BaPdO3 [P63mc], (10-10) surface, 4.9 Å film
functional: HSE06 hybrid DFT
calculated E_gap: 3.07 eV